Compound & Symmetry & Theory & Splitting between the lowest and next conduction bands at the conduction band minimum [eV] & Minimum splitting between the top two valence bands near the VBM [eV] & Hole effective mass in the lightest direction [mₑ] & m_h* along the heaviest direction [mₑ] & Energy separation between the VBM and the opposite-spin valence band edge [eV] & Separation ΔE between the top valence band and the next lower band at the hole band edge [eV] \\
\hline
Cu2CdSiS4 & Pmn21 & r2SCAN+rVV10 & 0.73 & 0.08 & 0.57 & 2.58 & 0.00 & 0.14 \\
ordered In0.5Ga0.5AlO3 & C2/c & r2SCAN meta-GGA & 2.81 & 0.39 & 1.05 & 19.49 & 0.00 & 0.63 \\